Computed values

sphalerite (SZn), under biaxial strain of -1.5% in the (001) plane
functional: PBEsol
strain energy per atom: 2.559 meV per atom
mean in-plane normal stress in the tension-positive convention: -1.441 GPa

B2Ga2InP5 (I-4m2, no. 119), under biaxial strain of -1% in the (001) plane
functional: PBEsol
strain energy per atom: 2.173 meV per atom
mean in-plane normal stress in the tension-positive convention: -1.905 GPa

GaN3Sc2 (P-3m1, no. 164), -0.8% strain applied along the [11-20] axis
functional: PET-MAD-S 1.6 (machine-learned potential)
strain energy per atom: 0.785 meV per atom
uniaxial tensile stress (negative in compression): -2.884 GPa

Sb2SeTe2, nanosheet, strained -1.5% along both in-plane axes
functional: PET-OMat-S (machine-learned potential)
strain energy per atom: 3.020 meV per atom
mean in-plane 2D stress (positive = tensile): -1.030 N/m